| Compound | System | Method | Remark | ΔH_298 with respect to the isolated reactants [kJ/mol] |
|---|---|---|---|---|
| product adduct in the gas-phase ligand-exchange reaction of HfHF<sub>3</sub> with SiH<sub>4</sub> to give HfH<sub>2</sub>F<sub>2</sub> and SiH<sub>3</sub>F | singlet | PW6B95-D3(BJ)//ωB97X-D3(BJ) | not checked against measurements | 69.2 |